Computed values

crystal	space group	method	E_f [eV/atom]
PdNi2Si6	I4/mmm	r²SCAN	-0.27
Ta4InSnC2	P-6m2	GAM	-0.14